Computed values

crystal  case  functional  remark  result
gas-phase reaction ZnCl(O2CH) → ZnHCl + CO2  -  ωB97M(2)//PBE0-D3(BJ)  not checked against measurements  reaction enthalpy at 298 K 49.3 kJ/mol
gas-phase reaction Ir(C5Me5)(C2H4)2 + H2 → IrH(C2H4)2 + C5Me5H  -  CCSD(T)//PBE0-D3(BJ)  not checked against measurements  reaction enthalpy at 298 K 217.5 kJ/mol
gas-phase oxidative addition of NH3 to MoI4 to form MoH(NH2)I4  -  PW6B95-D3(BJ)//ωB97X-D3(BJ)  the same calculation in ωB97M-V missed its lab check on transition metals' reaction enthalpies  enthalpy of reaction at 298 K 91.4 kJ/mol
gas-phase reaction Al(N(CH3)2)3 → Al(N(CH3)2)2 + N(CH3)2  -  r²SCAN+rVV10//PBE0-D3(BJ)  not checked against measurements  reaction enthalpy at 298 K 355.5 kJ/mol
gas-phase reaction Zr(OEt)4 + NH3 → Zr(NH2)(OEt)3 + EtOH  -  r²SCAN-D4//PBE0-D3(BJ)  not checked against measurements  reaction enthalpy at 298 K 79.8 kJ/mol
gas-phase reaction cyclo[C(CH2CH3)(SiH3)CHCHCHCH] → cyclo[C(SiH3)CHCHCHCH] + C2H5  -  CCSD(T)//PBE0-D3(BJ)  -  reaction enthalpy at 298 K 298.7 kJ/mol
the gas-phase reaction InEt2(hmds) + H2O → InEt(hmds)(OH) + C2H6  hmds: bis(trimethylsilyl)amido  ωB97M(2)//PBE0-D3(BJ)  not checked against measurements  reaction enthalpy at 298 K -64.7 kJ/mol
gas-phase insertion Al(CH3CH(CH3)O)(CH3)2 + SiCl2 → Al(CH3CH(CH3)O)(SiCl2CH3)(CH3)  -  PW6B95-D3(BJ)//ωB97X-D3(BJ)  -  enthalpy of reaction at 298 K -155.1 kJ/mol